Computed values

With PBE0, we obtain for the complex formed by an interstitial H atom and Y substituting for Hf in monoclinic hafnium dioxide in P2₁/c an association energy (Y_Hf[0] + Hᵢ[+1] → (Y_Hf–Hᵢ)[+1], energy cost of separating the pair) of 0.21 eV, an association energy (Y_Hf[−1] + Hᵢ[+1] → (Y_Hf–Hᵢ)[0], energy cost of separating the pair) of 0.40 eV and an association energy (Y_Hf[−1] + Hᵢ[−1] → (Y_Hf–Hᵢ)[−2], energy cost of separating the pair) of -0.08 eV. Calculations on the complex formed by Ca substituting for Zr and Al substituting for Zr in m-zirconium oxide with HSE06 hybrid DFT (remark: the host may rearrange around Al_Zr–Ca_Zr(+1); a lower state of Al_Zr–Ca_Zr(+1) may be missing; the host may rearrange around Al_Zr(+1); the host may rearrange around Ca_Zr(0)) yield an association energy (Fermi level at the host's own trapped hole's level, energy cost of separating the pair) of 1.32 eV.